Relaxed structures from a DFT study of interstitial Ca at the Lomer edge dislocation in Si (Fd-3m)

They can include metastable forms and reference structures, such as a clean host or a free molecule. Learned potentials proposed many of the starting structures, and made any amorphous part.

The defect in the dipole's cell (CaSi560, charge +2), relaxed in r2SCAN:
561
Lattice="19.118 -19.3038 -1.9265 19.1181 19.3038 1.9234 0 0 15.3992" pbc="T T T"
Si 19.202 -17.25 -0.004
Si 21.218 -15.867 -0.003
Si 17.398 -15.838 -0.003
Si 15.895 -11.674 -0.002
Si 19.628 -11.739 -0.004
Si 23.466 -11.738 -0.004
Si 12.127 -11.544 -0.004
Si 25.447 -10.378 -0.006
Si 10.194 -10.283 -0.002
Si 14.053 -10.285 -0.002
Si 17.786 -10.316 -0.002
Si 21.552 -10.347 -0.004
Si 8.273 -6.468 -0.001
Si 12.114 -6.467 -0.001
Si 15.825 -6.306 -0.001
Si 19.528 -6.194 -0.002
Si 23.393 -6.169 -0.003
Si 27.347 -6.043 -0.004
Si 31.277 -6.043 -0.004
Si 10.193 -5.235 -0.001
Si 6.49 -5.02 -0.001
Si 13.898 -5.02 -0.001
Si 17.577 -4.813 -0.002
Si 21.393 -4.808 -0.003
Si 25.288 -4.745 -0.005
Si 33.337 -4.746 -0.005
Si 29.312 -4.584 -0.009
Si 9.003 -1.244 -0.001
Si 11.384 -1.244 -0.001
Si 5.412 -0.766 -0.001
Si 14.974 -0.765 -0.002
Si 1.543 -0.711 -0.001
Si 18.845 -0.711 -0.002
Si 22.715 -0.669 -0.004
Si 35.909 -0.668 -0.005
Si 26.655 -0.547 -0.007
Si 31.97 -0.547 -0.007
Si 27.61 2.532 1.845
Si 31.015 2.532 1.846
Si 18.853 -18.59 1.922
Si 17.582 -14.481 1.921
Si 21.395 -14.498 1.922
Si 19.535 -13.104 1.922
Si 23.396 -13.139 1.921
Si 15.833 -12.985 1.924
Si 10.194 -9.004 1.923
Si 14.05 -9.003 1.923
Si 17.782 -8.981 1.923
Si 21.547 -8.959 1.921
Si 25.442 -8.947 1.919
Si 29.312 -8.939 1.92
Si 8.261 -7.742 1.924
Si 12.126 -7.741 1.923
Si 15.894 -7.618 1.923
Si 19.627 -7.561 1.922
Si 23.467 -7.577 1.918
Si 27.37 -7.502 1.912
Si 10.193 -3.99 1.924
Si 6.583 -3.72 1.924
Si 13.804 -3.72 1.924
Si 17.386 -3.459 1.923
Si 21.21 -3.438 1.922
Si 25.155 -3.344 1.919
Si 33.47 -3.345 1.92
Si 29.313 -3.121 1.917
Si 8.505 -2.476 1.923
Si 11.882 -2.476 1.924
Si 4.987 -2.097 1.924
Si 15.4 -2.096 1.923
Si 19.195 -2.053 1.922
Si 23.05 -2.023 1.919
Si 35.573 -2.023 1.918
Si 27.059 -1.904 1.914
Si 31.566 -1.905 1.914
Si 7.939 1.893 1.924
Si 12.448 1.893 1.924
Si 3.939 2.02 1.924
Si 16.448 2.02 1.923
Si 20.304 2.054 1.921
Si 24.096 2.103 1.915
Si 34.529 2.104 1.913
Si 10.193 3.107 1.924
Si 6.044 3.34 1.923
Si 14.342 3.34 1.924
Si 18.287 3.437 1.923
Si 22.108 3.465 1.923
Si 25.673 3.745 1.915
Si 32.951 3.746 1.914
Si 29.312 4.027 1.912
Si 8.256 7.476 1.923
Si 12.131 7.476 1.923
Si 16.039 7.565 1.922
Si 19.879 7.564 1.922
Si 23.611 7.63 1.922
Si 27.379 7.759 1.92
Si 10.194 8.918 1.922
Si 14.058 8.925 1.921
Si 17.954 8.955 1.922
Si 21.72 8.989 1.923
Si 25.453 9.018 1.922
Si 23.681 12.997 1.923
Si 16.114 13.134 1.924
Si 19.977 13.11 1.924
Si 18.112 14.496 1.923
Si 21.927 14.49 1.923
Si 19.202 -17.25 3.848
Si 21.218 -15.866 3.847
Si 17.402 -15.832 3.848
Si 15.895 -11.673 3.848
Si 19.628 -11.739 3.847
Si 23.466 -11.738 3.847
Si 12.127 -11.544 3.848
Si 25.447 -10.378 3.846
Si 10.194 -10.283 3.849
Si 14.053 -10.285 3.848
Si 17.786 -10.315 3.848
Si 21.552 -10.348 3.847
Si 8.273 -6.469 3.849
Si 12.114 -6.468 3.848
Si 15.824 -6.308 3.848
Si 19.525 -6.196 3.847
Si 23.385 -6.179 3.844
Si 27.336 -6.067 3.841
Si 31.289 -6.067 3.841
Si 10.193 -5.235 3.849
Si 6.49 -5.02 3.849
Si 13.897 -5.02 3.848
Si 17.576 -4.814 3.847
Si 21.389 -4.809 3.845
Si 25.28 -4.758 3.831
Si 33.344 -4.759 3.832
Si 29.312 -4.635 3.804
Si 9.003 -1.244 3.848
Si 11.384 -1.244 3.849
Si 5.412 -0.766 3.849
Si 14.975 -0.765 3.848
Si 1.542 -0.711 3.848
Si 18.845 -0.711 3.847
Si 22.716 -0.67 3.842
Si 35.909 -0.669 3.84
Si 26.654 -0.537 3.828
Si 31.971 -0.537 3.828
Si 7.545 0.545 3.849
Si 12.841 0.545 3.848
Si 3.605 0.668 3.849
Si 16.782 0.668 3.848
Si 20.652 0.714 3.846
Si 24.512 0.782 3.85
Si 34.114 0.783 3.848
Si 28.077 1.329 3.775
Si 30.548 1.329 3.775
Si 10.193 4.567 3.848
Si 6.169 4.737 3.848
Si 14.218 4.736 3.848
Si 18.111 4.806 3.848
Si 21.924 4.822 3.846
Si 25.606 5.038 3.845
Si 33.018 5.038 3.845
Si 29.312 5.262 3.844
Si 8.232 6.029 3.848
Si 12.155 6.029 3.848
Si 16.109 6.164 3.848
Si 19.971 6.199 3.847
Si 23.673 6.319 3.848
Si 27.387 6.487 3.846
Si 31.238 6.488 3.846
Si 17.959 10.344 3.847
Si 21.724 10.323 3.847
Si 25.456 10.3 3.847
Si 14.064 10.357 3.845
Si 16.039 11.726 3.844
Si 19.878 11.742 3.847
Si 23.611 11.685 3.847
Si 12.136 11.801 3.839
Si 22.119 15.844 3.848
Si 18.296 15.866 3.848
Si 20.311 17.251 3.847
Si 18.854 -18.59 5.774
Si 17.582 -14.481 5.775
Si 21.395 -14.498 5.773
Si 19.535 -13.104 5.773
Si 23.396 -13.139 5.772
Si 15.833 -12.985 5.773
Si 10.194 -9.004 5.774
Si 14.05 -9.003 5.773
Si 17.782 -8.981 5.773
Si 21.547 -8.958 5.772
Si 25.443 -8.947 5.772
Si 29.312 -8.942 5.772
Si 8.261 -7.742 5.774
Si 12.126 -7.741 5.773
Si 15.894 -7.618 5.773
Si 19.627 -7.561 5.772
Si 23.468 -7.576 5.772
Si 27.373 -7.504 5.772
Si 10.193 -3.991 5.774
Si 6.585 -3.721 5.774
Si 13.802 -3.721 5.773
Si 17.38 -3.46 5.772
Si 21.193 -3.445 5.772
Si 25.077 -3.392 5.772
Si 33.547 -3.393 5.772
Si 29.313 -3.28 5.772
Si 8.506 -2.475 5.773
Si 11.881 -2.476 5.774
Si 4.99 -2.097 5.774
Si 15.397 -2.096 5.773
Si 19.187 -2.052 5.773
Si 23.02 -2.016 5.772
Si 26.947 -1.954 5.772
Si 31.678 -1.954 5.772
Si 35.603 -2.016 5.772
Ca 29.312 -0.315 5.772
Si 7.939 1.893 5.774
Si 12.448 1.893 5.774
Si 3.939 2.02 5.774
Si 16.449 2.02 5.773
Si 20.304 2.054 5.773
Si 24.091 2.109 5.773
Si 34.534 2.11 5.771
Si 27.618 2.514 5.772
Si 31.007 2.513 5.772
Si 10.193 3.107 5.773
Si 6.044 3.341 5.773
Si 14.342 3.34 5.774
Si 18.287 3.438 5.773
Si 22.104 3.471 5.773
Si 25.679 3.738 5.772
Si 32.945 3.738 5.772
Si 29.313 4.02 5.772
Si 8.256 7.475 5.773
Si 12.132 7.475 5.773
Si 16.039 7.565 5.773
Si 19.879 7.564 5.773
Si 23.61 7.631 5.772
Si 27.379 7.759 5.772
Si 10.194 8.916 5.772
Si 14.058 8.925 5.772
Si 17.954 8.955 5.773
Si 21.72 8.989 5.772
Si 25.453 9.018 5.773
Si 23.682 12.996 5.772
Si 16.122 13.124 5.77
Si 19.98 13.107 5.773
Si 18.117 14.495 5.771
Si 21.929 14.489 5.772
Si 19.203 -17.249 7.7
Si 21.219 -15.867 7.698
Si 17.398 -15.838 7.698
Si 15.895 -11.674 7.699
Si 19.628 -11.739 7.698
Si 23.466 -11.738 7.697
Si 12.127 -11.544 7.701
Si 25.448 -10.378 7.698
Si 10.194 -10.283 7.699
Si 14.053 -10.285 7.698
Si 17.786 -10.316 7.698
Si 21.552 -10.347 7.698
Si 8.273 -6.468 7.699
Si 12.114 -6.468 7.698
Si 15.824 -6.307 7.698
Si 19.525 -6.196 7.698
Si 23.385 -6.179 7.7
Si 27.336 -6.067 7.703
Si 31.289 -6.067 7.703
Si 10.193 -5.235 7.699
Si 6.49 -5.02 7.699
Si 13.897 -5.02 7.698
Si 17.576 -4.814 7.698
Si 21.389 -4.809 7.699
Si 25.28 -4.758 7.712
Si 33.344 -4.759 7.713
Si 29.312 -4.635 7.74
Si 9.003 -1.244 7.698
Si 11.384 -1.244 7.699
Si 5.412 -0.766 7.699
Si 14.974 -0.765 7.698
Si 1.542 -0.711 7.7
Si 18.845 -0.711 7.699
Si 22.715 -0.67 7.704
Si 35.909 -0.669 7.702
Si 26.653 -0.537 7.716
Si 31.971 -0.537 7.716
Si 7.545 0.545 7.699
Si 12.841 0.545 7.699
Si 3.605 0.668 7.699
Si 16.782 0.669 7.698
Si 20.652 0.714 7.699
Si 24.511 0.782 7.696
Si 34.114 0.783 7.695
Si 10.194 4.567 7.699
Si 6.169 4.737 7.699
Si 14.218 4.736 7.699
Si 18.111 4.806 7.698
Si 21.924 4.822 7.7
Si 25.606 5.038 7.699
Si 33.019 5.038 7.699
Si 29.313 5.262 7.701
Si 8.232 6.029 7.698
Si 12.155 6.029 7.699
Si 16.109 6.164 7.699
Si 19.971 6.199 7.699
Si 23.673 6.319 7.697
Si 27.387 6.487 7.698
Si 31.238 6.488 7.698
Si 17.958 10.344 7.699
Si 21.724 10.323 7.698
Si 25.456 10.3 7.698
Si 14.063 10.357 7.698
Si 16.038 11.727 7.699
Si 19.878 11.742 7.698
Si 23.611 11.685 7.697
Si 12.133 11.8 7.698
Si 22.125 15.843 7.698
Si 18.313 15.859 7.698
Si 20.318 17.252 7.698
Si 28.077 1.329 7.769
Si 30.547 1.329 7.769
Si 18.853 -18.593 9.624
Si 17.582 -14.482 9.624
Si 21.396 -14.497 9.623
Si 19.535 -13.106 9.623
Si 23.396 -13.139 9.623
Si 15.837 -12.982 9.626
Si 10.194 -9.003 9.623
Si 14.051 -9.002 9.623
Si 17.782 -8.98 9.622
Si 21.547 -8.958 9.623
Si 25.443 -8.947 9.625
Si 29.312 -8.939 9.623
Si 8.261 -7.741 9.624
Si 12.126 -7.741 9.623
Si 15.895 -7.618 9.623
Si 19.627 -7.561 9.623
Si 23.467 -7.577 9.626
Si 27.37 -7.502 9.631
Si 10.193 -3.991 9.623
Si 6.583 -3.72 9.624
Si 13.804 -3.72 9.623
Si 17.385 -3.459 9.623
Si 21.209 -3.438 9.623
Si 25.155 -3.344 9.624
Si 33.47 -3.345 9.625
Si 29.313 -3.121 9.627
Si 8.505 -2.476 9.623
Si 11.882 -2.476 9.624
Si 4.987 -2.097 9.624
Si 15.4 -2.096 9.623
Si 19.195 -2.053 9.624
Si 23.05 -2.023 9.626
Si 35.573 -2.023 9.625
Si 27.058 -1.904 9.63
Si 31.566 -1.905 9.63
Si 7.939 1.893 9.624
Si 12.448 1.893 9.623
Si 3.939 2.02 9.624
Si 16.448 2.02 9.623
Si 20.303 2.054 9.625
Si 24.096 2.103 9.631
Si 34.529 2.104 9.629
Si 10.193 3.107 9.624
Si 6.045 3.341 9.624
Si 14.342 3.34 9.624
Si 18.287 3.437 9.624
Si 22.108 3.465 9.624
Si 25.673 3.745 9.63
Si 32.951 3.746 9.629
Si 29.313 4.027 9.632
Si 8.256 7.475 9.624
Si 12.132 7.475 9.624
Si 16.039 7.565 9.624
Si 19.878 7.564 9.624
Si 23.611 7.63 9.623
Si 27.379 7.759 9.625
Si 10.194 8.916 9.625
Si 14.058 8.925 9.625
Si 17.954 8.955 9.624
Si 21.72 8.988 9.622
Si 25.453 9.018 9.623
Si 23.682 12.997 9.622
Si 16.122 13.124 9.627
Si 19.98 13.107 9.623
Si 18.116 14.495 9.625
Si 21.929 14.489 9.623
Si 27.61 2.532 9.698
Si 31.015 2.532 9.699
Si 19.202 -17.25 11.547
Si 21.218 -15.868 11.547
Si 17.396 -15.841 11.547
Si 15.899 -11.668 11.548
Si 19.628 -11.739 11.548
Si 23.467 -11.738 11.548
Si 12.13 -11.54 11.548
Si 25.447 -10.378 11.55
Si 10.194 -10.282 11.548
Si 14.055 -10.283 11.548
Si 17.789 -10.312 11.548
Si 21.552 -10.347 11.548
Si 8.273 -6.468 11.549
Si 12.114 -6.468 11.548
Si 15.825 -6.307 11.548
Si 19.527 -6.194 11.547
Si 23.393 -6.169 11.547
Si 27.347 -6.043 11.548
Si 31.277 -6.043 11.548
Si 10.193 -5.235 11.548
Si 6.49 -5.02 11.549
Si 13.898 -5.02 11.548
Si 17.577 -4.814 11.547
Si 21.393 -4.808 11.548
Si 25.288 -4.745 11.548
Si 33.337 -4.745 11.549
Si 9.003 -1.244 11.548
Si 11.384 -1.244 11.549
Si 5.412 -0.766 11.549
Si 14.974 -0.765 11.548
Si 1.543 -0.711 11.55
Si 18.844 -0.711 11.548
Si 22.715 -0.669 11.549
Si 35.909 -0.668 11.548
Si 7.546 0.544 11.549
Si 12.841 0.544 11.548
Si 3.605 0.667 11.549
Si 16.782 0.668 11.548
Si 20.652 0.711 11.548
Si 34.103 0.765 11.549
Si 10.193 4.567 11.549
Si 6.169 4.737 11.549
Si 14.218 4.736 11.549
Si 18.11 4.806 11.549
Si 21.924 4.82 11.55
Si 8.232 6.029 11.549
Si 12.155 6.029 11.549
Si 16.108 6.164 11.549
Si 19.971 6.197 11.548
Si 31.24 6.487 11.55
Si 17.959 10.344 11.55
Si 21.723 10.324 11.547
Si 25.455 10.301 11.547
Si 19.878 11.742 11.548
Si 23.611 11.686 11.547
Si 22.12 15.844 11.548
Si 18.296 15.865 11.549
Si 20.311 17.251 11.548
Si 29.312 -4.584 11.553
Si 26.655 -0.547 11.551
Si 31.97 -0.546 11.551
Si 24.522 0.764 11.55
Si 28.122 1.233 11.567
Si 30.502 1.233 11.568
Si 25.599 5.041 11.557
Si 33.025 5.041 11.556
Si 29.312 5.265 11.56
Si 23.669 6.322 11.55
Si 27.384 6.486 11.55
Si 14.063 10.357 11.551
Si 16.039 11.726 11.553
Si 12.136 11.801 11.558
Si 18.853 -18.593 13.472
Si 17.582 -14.483 13.47
Si 21.395 -14.498 13.471
Si 19.535 -13.106 13.472
Si 23.396 -13.14 13.471
Si 15.836 -12.982 13.47
Si 10.194 -9.003 13.473
Si 14.051 -9.001 13.473
Si 17.783 -8.979 13.473
Si 21.55 -8.955 13.472
Si 25.447 -8.94 13.472
Si 29.312 -8.934 13.472
Si 8.261 -7.741 13.474
Si 12.126 -7.741 13.473
Si 15.896 -7.617 13.473
Si 19.628 -7.56 13.473
Si 23.47 -7.571 13.472
Si 27.375 -7.491 13.472
Si 10.193 -3.991 13.473
Si 6.583 -3.72 13.473
Si 13.804 -3.72 13.473
Si 17.386 -3.459 13.472
Si 21.211 -3.438 13.472
Si 25.157 -3.345 13.471
Si 33.467 -3.346 13.472
Si 29.313 -3.114 13.472
Si 8.505 -2.476 13.473
Si 11.882 -2.477 13.473
Si 4.987 -2.097 13.474
Si 15.4 -2.097 13.472
Si 19.195 -2.053 13.472
Si 23.052 -2.023 13.472
Si 35.572 -2.023 13.471
Si 27.056 -1.903 13.472
Si 31.569 -1.903 13.472
Si 7.939 1.893 13.473
Si 12.448 1.893 13.473
Si 3.939 2.019 13.474
Si 16.448 2.02 13.473
Si 20.304 2.054 13.472
Si 24.097 2.101 13.472
Si 34.528 2.102 13.471
Si 27.618 2.491 13.471
Si 31.006 2.49 13.472
Si 10.193 3.107 13.473
Si 6.045 3.34 13.473
Si 14.342 3.34 13.473
Si 18.287 3.436 13.473
Si 22.11 3.462 13.473
Si 25.691 3.726 13.472
Si 32.933 3.727 13.471
Si 29.313 3.998 13.472
Si 8.256 7.476 13.474
Si 12.131 7.476 13.474
Si 16.039 7.565 13.474
Si 19.878 7.564 13.473
Si 23.606 7.635 13.472
Si 27.376 7.763 13.472
Si 10.194 8.918 13.475
Si 14.058 8.926 13.476
Si 17.953 8.955 13.475
Si 21.717 8.992 13.473
Si 25.45 9.021 13.472
Si 23.681 12.997 13.472
Si 16.114 13.134 13.473
Si 19.978 13.109 13.473
Si 18.113 14.496 13.474
Si 21.928 14.489 13.473
Si 7.546 0.544 15.398
Si 12.841 0.544 15.398
Si 3.605 0.667 15.399
Si 16.782 0.668 15.397
Si 20.652 0.711 15.396
Si 24.522 0.765 15.395
Si 34.103 0.765 15.393
Si 28.122 1.233 15.375
Si 30.502 1.233 15.376
Si 10.194 4.567 15.398
Si 6.169 4.737 15.398
Si 14.218 4.736 15.398
Si 18.111 4.806 15.397
Si 21.925 4.82 15.396
Si 25.599 5.041 15.387
Si 33.025 5.041 15.386
Si 29.312 5.265 15.383
Si 8.232 6.029 15.398
Si 12.155 6.029 15.398
Si 16.109 6.163 15.398
Si 19.972 6.197 15.398
Si 23.669 6.321 15.394
Si 27.385 6.486 15.394
Si 31.24 6.487 15.393
Si 17.956 10.347 15.398
Si 21.722 10.325 15.398
Si 25.455 10.302 15.398
Si 14.059 10.364 15.398
Si 16.036 11.732 15.398
Si 19.876 11.744 15.398
Si 23.61 11.686 15.398
Si 12.131 11.812 15.398
Si 22.119 15.844 15.398
Si 18.295 15.866 15.398
Si 20.31 17.25 15.397
